DFT results

At the EAM (force field) level, AuCu4 (space group I4/m) shows an elastic stiffness coefficient c44 of 41.51 GPa, a VRH Poisson's ratio of 0.413, an aggregate compressional wave velocity VP of 3.329 km/s, a S-wave velocity of the polycrystalline material of 1.282 km/s and a Debye temperature from elastic wave velocities of 184.5 K.
According to MACE-MPA-0 (machine-learned potential), Cd3Be2S4Se (space group R3m) has an elastic stiffness coefficient c44 of 11.52 GPa, a VRH Poisson's ratio of 0.371, an aggregate compressional wave velocity VP of 4.345 km/s, a S-wave velocity of the polycrystalline material of 1.965 km/s and a Debye temperature from elastic wave velocities of 236.1 K.
According to PET-OMat-S (machine-learned potential), Cd3Sn3S4Se2 (space group P3m1) has an elastic stiffness coefficient c44 of 21.43 GPa, a VRH Poisson's ratio of 0.340, an aggregate compressional wave velocity VP of 3.825 km/s, a S-wave velocity of the polycrystalline material of 1.885 km/s and a Debye temperature from elastic wave velocities of 219.0 K.
At the PET-MAD-S 1.6 (machine-learned potential) level, YScN2 (space group R3m) shows an elastic stiffness coefficient c44 of 137.7 GPa, a VRH Poisson's ratio of 0.179, an aggregate compressional wave velocity VP of 8.133 km/s, a S-wave velocity of the polycrystalline material of 5.085 km/s and a Debye temperature from elastic wave velocities of 709.5 K.
At the PET-OMat-S (machine-learned potential) level, MgHgZn2Te4 (space group I-4) shows an elastic stiffness coefficient c44 of 23.34 GPa, a VRH Poisson's ratio of 0.302, an aggregate compressional wave velocity VP of 3.292 km/s, a S-wave velocity of the polycrystalline material of 1.752 km/s and a Debye temperature from elastic wave velocities of 182.8 K.
At the MACE-MPA-0 (machine-learned potential) level, PbB2GeO6 (space group R-3) shows an elastic stiffness coefficient c44 of 40.14 GPa, a VRH Poisson's ratio of 0.304, an aggregate compressional wave velocity VP of 5.745 km/s, a S-wave velocity of the polycrystalline material of 3.050 km/s and a Debye temperature from elastic wave velocities of 451.3 K.
At the PET-OMAD-S (machine-learned potential) level, Ga2Al2BSb5 (space group R3m) shows an elastic stiffness coefficient c44 of 26.29 GPa, a VRH Poisson's ratio of 0.274, an empirical Vickers hardness estimate of 4.408 GPa, an aggregate compressional wave velocity VP of 4.294 km/s, a S-wave velocity of the polycrystalline material of 2.395 km/s and a Debye temperature from elastic wave velocities of 266.2 K.
According to MACE-MPA-0 (machine-learned potential), RuCu3 (space group P-6m2) has an elastic stiffness coefficient c44 of 52.58 GPa, a VRH Poisson's ratio of 0.337, an aggregate compressional wave velocity VP of 4.959 km/s, a S-wave velocity of the polycrystalline material of 2.460 km/s and a Debye temperature from elastic wave velocities of 353.1 K.
At the PET-OMat-S (machine-learned potential) level, BaCaZn2Ga2 (space group P-3m1) shows an elastic stiffness coefficient c44 of 13.82 GPa, a VRH Poisson's ratio of 0.264, an aggregate compressional wave velocity VP of 3.607 km/s, a S-wave velocity of the polycrystalline material of 2.042 km/s and a Debye temperature from elastic wave velocities of 231.3 K.
According to PET-MAD-S 1.6+D3(BJ) (machine-learned potential), Bi4Sb2Se3 (space group P-3m1) has an elastic stiffness coefficient c44 of 30.92 GPa and a VRH Poisson's ratio of 0.292.
At the DFT (PBEsol) level, LiZrPtIn (space group F-43m) shows an elastic stiffness coefficient c44 of 99.62 GPa, a VRH Poisson's ratio of 0.278, an aggregate compressional wave velocity VP of 4.760 km/s, a S-wave velocity of the polycrystalline material of 2.640 km/s and a Debye temperature from elastic wave velocities of 341.2 K.
According to PET-OMAD-S (machine-learned potential), Cd6SSe2Te3 (space group P3m1) has an elastic stiffness coefficient c44 of 12.22 GPa, a VRH Poisson's ratio of 0.360, an aggregate compressional wave velocity VP of 3.366 km/s, a S-wave velocity of the polycrystalline material of 1.576 km/s and a Debye temperature from elastic wave velocities of 169.0 K.